DFT results

Formula; Symmetry; Functional; Largest spin magnetic moment in an atom-centered sphere [μ_B]
Zn9PdMn2; C2/m, No. 12; r2SCAN; 3.71